Calculated properties

crystal & symmetry & system & functional & remark & result & measured \\
\hline
Sc$_{2}$Rh$_{4}$Ag$_{2}$B & I4/mmm, #139 & - & PBEsol & - & formation energy -0.59 eV per atom & - \\
Ba4TiRu3O12 & R-3m & - & MACE-MPA-0 (machine-learned potential) & - & shear modulus (Hill average) 43.36 GPa; Young's modulus (Hill average) 114.6 GPa; elastic constant C11 177.3 GPa; elastic constant C12 72.22 GPa; elastic constant C13 66.11 GPa; elastic constant C33 201.8 GPa & - \\
ScNi2Si3 & I4/mmm & - & PBEsol+DMFT & - & calculated band gap 0.00 eV & - \\
RuO$_{4}$ & C2/c, #15 & - & GW (G0W0@r2SCAN) & - & calculated smallest direct gap 4.904 eV & - \\
Ir2CuZn5 & I4/mmm & - & r²SCAN & doubtful: it includes the strain energy of another functional's geometry & formation energy -0.22 eV per atom & - \\
COS & R3m, #160 & - & HSE06+D3 & - & lattice constant a 6.357 Å; lattice constant c 5.886 Å; density 1.453 g/cm³; mean distance to the nearest neighbour 1.290 Å; shortest distance from C to its first shell of neighbours 1.162 Å; longest distance from C to its first shell of neighbours 1.162 Å & a = 6.21, c = 5.87 Å (F0_2, below 135 K) \\
Li$_{2}$NiBr$_{5}$ & Cm, #8 & - & PBEsol & - & largest spin moment on one atom 0.280 μB & - \\
Sc$_{2}$Ag & I4/mmm, #139 & - & r2SCAN+rVV10 & - & density of states within about 0.2 eV of the Fermi level 1.716 states/eV per atom; mean Fermi velocity 2.249 10⁵ m/s & - \\
C20H14MnO10 & P-1 & - & r²SCAN & doubtful & mean electron effective mass 2.81 electron masses & - \\
double perovskite Sr$_{2}$AlTaO$_{6}$ & - & +1% uniaxial strain along [110] & SevenNet-l3i5 (machine-learned potential) & - & volume 12.2 Å³ per atom & - \\
MgScAg$_{2}$ & P4/mmm, #123 & - & PBEsol & - & volume 18.6 Å³ per atom & - \\
HfMnCoPt & Pmmm & -1% biaxial strain in the (001) plane & optB86b-vdW & - & net magnetic moment 0.94 μB per atom & - \\